Calculated properties

TASK gives a polar-face SiO₂/4H-SiC structure with one Si atom near the interface replaced by P (2.3 Å into the amorphous SiO2 from interface 2, the C face, (000-1), of 4H-SiC against SiO2, at a site bonded to 1 C + 3 O) (remark: one site in one model; shallow levels aren't counted; its depth differs with its charge) a thermodynamically stable charge state with E_F at the 4H-SiC valence band maximum of 1 e and a q at E_F = E_CBM (4H-SiC) of -1 e.